First-principles data

Q: What does rev-vdW-DF2 give for Hf substituting for Ti in TiIr2In in I4/mmm (12.5% Hf)?
A: The density of electronic states g(E) within roughly 0.4 eV on either side of the Fermi level is 0.305 states/eV per atom.

Task: estimate the TM result for Ta5Si3 in Fmmm.
Answer: density of electronic states g(E) within roughly 0.4 eV on either side of the Fermi level 0.369 states/eV per atom